| crystal | case | theory | remark | result |
|---|---|---|---|---|
| the gas-phase ion-pair formation e⁻ + BH(OH) → BH⁺ + OH⁻ + e⁻ | - | r2SCAN-D4//ωB97X-D3(BJ) | not checked against measurements | 0 K thermochemical threshold energy 13.72 eV |
| amorphous In-Ga mixed oxide with a molar In-to-Ga ratio of 1:1 | O atom (bonded to 3 In and 1 Ga; 3.75 Å from the defect) at an O vacancy holding one H (charge +1; as H on metal; the missing O was bonded to 3 In; nearest metals In at 2.0 Å, In at 2.2 Å, In at 2.5 Å, Ga at 3.4 Å and In at 3.4 Å) | r²SCAN | such values missed their lab check; a learned potential made the glass | ¹⁷O C_Q 1.27 MHz; quadrupolar asymmetry parameter η_Q 0.36 |